Simulation summary

Calculations on HfZrMoTiO8 (space group P222) (under uniaxial strain of +0.8% in the [010] direction) with PBEsol yield a net magnetic moment μ of 0.17 μB/atom.
With HSE06, we obtain for Al5Ga3N8 (space group C222) a calculated band gap of 3.71 eV.
Calculations on Al3Te2Se2 (space group C2/m) ((100) in-plane biaxial strain of -0.75%) with HSE06 yield a volume of 23.1 A^3/atom.
With HSE06, we obtain for Cd2Zn3Se3Te2 (space group R3m) (under 1 GPa pressure) a calculated Eg (direct) of 0.855 eV.
With PBEsol+SOC, we obtain for intermetallic WNiCoCu (space group F-43m) (cell parameters taken from WRhCoCu) (remark: doubtful) a net magnetic moment μ of 0.27 μB/atom.
Calculations on intermetallic NaSrHgBi (space group F-43m) ((001) in-plane biaxial strain of -4.5%) with mTASK yield an average electron effective mass of 0.23 m_0.
With LDA, we obtain for Ge2N2O (space group Imm2) ((100) in-plane biaxial strain of +2%) a calculated Eg (direct) of 3.217 eV.
With r2SCAN, we obtain for intermetallic Co2Au3In2Bi (space group Pmm2) (under 4 GPa pressure) a DOS near EF (about ±0.2 eV) of 0.509 states/eV per atom, a spin polarisation near the Fermi level of -43.54 % and a largest local magnetic moment (spin contribution) of 1.752 μ_B.
Calculations on terbium(III) oxide (Tb2O3) (space group P-3m1) with r2SCAN yield a largest local magnetic moment (spin contribution) of 5.837 μ_B.
Calculations on Ge3P4 (space group P-43m) with LDA yield a volume of 19.5 A^3/atom.
Calculations on zinc silicon nitride (ZnSiN2) (space group R-3m) with r2SCAN yield a reflectance R at λ = 589 nm of 34.98 %, a refractive index at 589 nm of 3.413, an extinction coefficient k at 589 nm of 1.233, a refractive index at 193 nm of 1.946 and an extinction coefficient k at 193 nm of 1.323. In experiments on ZnSiN2 (Pna21), the refractive index is 2.18 (film, at 676.4 nm, in the basal plane, TM guided mode, assumed to be n_y).
Calculations on intermetallic PdIn5 (space group P4/mmm) (under uniaxial strain of +0.75% in the [110] direction) with r2SCAN yield a DOS near EF (about ±0.2 eV) of 0.362 states/eV per atom, a strain-induced change in total energy of 0.232 meV per atom and a σ_uniaxial (tensile > 0) of 0.346 GPa.
With RS-DDH, we obtain for MgLa2SiO6 (space group R-3) a calculated Eg (direct) of 6.208 eV.
With PBEsol, we obtain for Mn3In2Si (manganese indium silicide) (space group Cmmm) (remark: doubtful: the cells may differ in a second way, such as a distortion that only some of them made, so their differences needn't come from the stated change) a net magnetic moment μ of 1.31 μB/atom.
Calculations on L12 VPd3 (under uniaxial strain of +4.5% in the [001] direction) with r2SCAN+SOC (remark: doubtful: the cells may be in different spin or electronic states, so their differences needn't come from the stated change) yield a DOS near EF (about ±0.2 eV) of 0.871 states/eV per atom and a largest local magnetic moment (spin contribution) of 1.648 μ_B.
Calculations on ordered PbS0.2Se0.8 (space group C2/m) ((001) in-plane biaxial strain of +1%) with r2SCAN yield a volume of 29.3 A^3/atom.